CuNiPd (110) (I4mm, No. 107) (9.4 Å thin film) was studied in GGA-PBEsol, where its vacuum work function equals 5.04 eV.
ordered Ge$_{0.4}$Si$_{0.6}$ (001) (C2/c, No. 15) (15.5 Å layer with hydrogen surface passivation) was studied in HSE06, where its calculated band gap equals 1.54 eV.